DFT results

| Compound | Symmetry | System | Theory | Remark | Result |
|---|---|---|---|---|---|
| GeSb(001) | Fm-3m, no. 225 | 11.4 Å film | PBE | - | DOS within ~0.2 eV of EF 0.456 states/eV per atom |
| SnSiO4 | Cmmm, no. 65 | - | PBE | doubtful: it includes the strain energy of another functional's geometry | E_f -1.9 eV per atom |